According to HSE, hexagonal MgAs$_{2}$O$_{6}$ [No. 193] has a calculated E$_{gap}$ of 5.1 eV.